formula  symmetry  case  method  DOS within ~0.2 eV of EF [states/eV per atom]
VMo2  Cmcm  (010) surface, 13.0 Å thin film  PBEsol  0.723
PdAu2  R-3m  (11-20) surface, 8.5 Å thin film  MS-PBEl  0.527